First-principles data

1. a single Au adatom on Ir(111) under 3% of biaxial compression: r2SCAN+rVV10 d_TS(ad–Ir), shortest, lowest-barrier hop 2.62 Å, perpendicular height at the transition state for the most favourable hop, referenced to the clean surface's highest atom 2.24 Å, QTAIM (Bader) charge at the saddle point of the lowest-barrier hop -0.04 e, magnitude of the adatom's Hirshfeld magnetic moment (spin only) at the easiest hop's transition state 0.00 μ_B